CO$_{2}$ in P4$_{2}$/mnm, no. 136, at 4 GPa / PBEsol+D3 / softest optical mode frequency at q = 0 (negative if unstable) 152.3 cm⁻¹
BePbHgSe$_{3}$ in Cm, no. 8 / MACE-MPA-0 (machine-learned potential) / softest optical mode frequency at q = 0 (negative if unstable) 18.63 cm⁻¹
C4Cl3CoO4Ge in R3 / rVV10 / softest optical mode frequency at q = 0 (negative if unstable) 56.83 cm⁻¹
RbLiHgSe$_{2}$ in I-4m2, no. 119 / PBEsol / softest optical mode frequency at q = 0 (negative if unstable) 49.94 cm⁻¹
ZrMg$_{2}$Ga in I4/mmm, no. 139 / PET-OMat-S (machine-learned potential) / softest optical mode frequency at q = 0 (negative if unstable) 82.00 cm⁻¹
MoAu$_{8}$ in I4/mmm, no. 139 / MACE-MPA-0 (machine-learned potential) (remark: doubtful: it relaxed to a cell whose proportions differ from the given one's by over 8%) / softest optical mode frequency at q = 0 (negative if unstable) 56.18 cm⁻¹
Cu$_{2}$Co$_{2}$In$_{3}$Sn in Pmm2, no. 25 / MACE-MPA-0 (machine-learned potential) / softest optical mode frequency at q = 0 (negative if unstable) 48.90 cm⁻¹
SF6 in Im-3m, at 6 GPa / vdW-DF / softest optical mode frequency at q = 0 (negative if unstable) -93.47 cm⁻¹
CrPt$_{4}$AuP in P4/mmm, no. 123 / PBEsol / softest optical mode frequency at q = 0 (negative if unstable) 59.95 cm⁻¹
CaC2 in I4/mmm, at 6 GPa / PBEsol / softest optical mode frequency at q = 0 (negative if unstable) 284.2 cm⁻¹ / average ε$_{∞}$ 4.523 / long-wavelength refractive index n$_{∞}$ averaged over polarisation directions 2.127; vs experiment: CaC2 (tetragonal, I4/mmm) at ambient pressure: refractive index = 1.75 (at 589 nm, 298 K)
ZrAgAl in Imma, no. 74 / PET-MAD-S 1.6 (machine-learned potential) / softest optical mode frequency at q = 0 (negative if unstable) 85.77 cm⁻¹
Nb2Cu3 in P4/nmm / PET-OMat-S (machine-learned potential) / softest optical mode frequency at q = 0 (negative if unstable) 49.11 cm⁻¹
GeSiO$_{3}$ in P2/c, no. 13 / SevenNet-0 (machine-learned potential) / softest optical mode frequency at q = 0 (negative if unstable) 35.33 cm⁻¹
HgBiP in R3m, no. 160 / PBEsol / softest optical mode frequency at q = 0 (negative if unstable) 36.74 cm⁻¹
Cu$_{2}$NiSn in P4/mmm, no. 123 / CHGNet 0.3.0 (machine-learned potential) / softest optical mode frequency at q = 0 (negative if unstable) 68.29 cm⁻¹
alpha-NbO2 in I41/a, +1% biaxial strain in the (001) plane, other dimensions held / r2SCAN / softest optical mode frequency at q = 0 (negative if unstable) 75.66 cm⁻¹